Calculated properties

When Ir on the Ga site in wurtzite gallium nitride [P6₃mc] (Δμi = 0 for all elements, relative to the elemental phases) is calculated with rev-vdW-DF2 with HSE06 band edges (remark: not checked against measurements), the formation energy with Fermi level in mid gap is 5.32 eV and the most stable charge with Fermi level in mid gap is 1 e.
When As on the Ge site in zinc blende GeSi (Δμi = 0 for all elements, relative to the elemental phases) is calculated with rev-vdW-DF2 with HSE06 band edges (remark: not checked against measurements), the formation energy with Fermi level in mid gap is 0.35 eV and the most stable charge with Fermi level in mid gap is 1 e.
When a Ni interstitial in cubic zinc selenide (Δμi = 0 for all elements, relative to the elemental phases) is calculated with r2SCAN with HSE06 band edges (remark: a lower state may be missing; not checked against measurements), the formation energy with Fermi level in mid gap is 1.94 eV and the most stable charge with Fermi level in mid gap is 1 e.
We ran r2SCAN+rVV10 with HSE06 band edges on Co on the Sn site in alpha-tin monoxide (Δμi = 0 for all elements, relative to the elemental phases) (remark: an unsure finite-size correction; not checked against measurements) and found that its formation energy with Fermi level in mid gap is 1.30 eV and its most stable charge with Fermi level in mid gap is 0.00 e.